Formula; System; Functional; Remark; Etch product desorption energy [eV]
five-coordinate site of α-AlF3(01-12); reaction AlBr* + 2 F* → Al vacancy + AlF2Br(g) at a top Al atom (originally bonded to 5 F), A = 1.92 nm² per surface cell; rev-vdW-DF2//r2SCAN+rVV10; "not checked against measurements; a state may be metastable"; 3.98
amorphous Al2O3 with 7.2 F/nm²; reaction AlBr3* → Al vacancy + AlBr3(g) at a top Al atom (originally bonded to 2 O and 2 F), A = 1.11 nm² per surface cell; rev-vdW-DF2//r2SCAN+rVV10; "not checked against measurements; a state may be metastable; one patch of a glass that a learned potential made; the surface is metastable, as it has a lower form"; 1.37
Cl-terminated m-HfO2(-111) (9.2 Cl nm⁻²); reaction Hf(HCOO)4* → Hf vacancy + Hf(HCOO)4(g) at a top Hf atom (originally bonded to 4 O and 3 Cl), A = 1.31 nm² per surface cell; ωB97M-V//r2SCAN+rVV10; "not checked against measurements; includes the strain of a crowded layer; may include a rearrangement of the surface"; 4.46